Simulation summary

baddeleyite-type hafnia, W_Hf–Sr_Hf complex, charge -1, spin 1/2, about C1 symmetry, nucleus: Hf with 7 O at 2.04 to 2.22 Å, 3.39 Å from the atom with the most spin by PBEsol on HSE06 geometries (remark: hardly checked against measurements for such a metal; the isotropic part lacks core polarization) => isotropic ¹⁷⁷Hf hyperfine coupling a 25.9 MHz, axial ¹⁷⁷Hf hyperfine coupling b (A∥ = a + 2b) 0.77 MHz